DFT results

Task: estimate the r2SCAN result for Zr3HfCN3 (P4mm, no. 99).
Answer: phonon-limited resistivity at 300 K 18.5 μΩ cm

Task: estimate the r2SCAN result for Ta2MoAsP2 (Amm2, no. 38).
Answer: phonon-limited resistivity at 300 K 24.2 μΩ cm